{"compound": "tetragonal Ru3SnTi2", "space_group": "P4/mmm, no. 123", "system": "Mössbauer hyperfine parameters of 119Sn", "method": "r²SCAN", "isomer shift (IS) at the Sn site relative to CaSnO3 or SnO2 [mm/s]": 1.21, "QS(Sn) [mm/s]": 0.65, "electric field gradient Vzz at Sn [×10²¹ V/m²]": -7.79, "tin electric field gradient (EFG) asymmetry parameter": 0.00}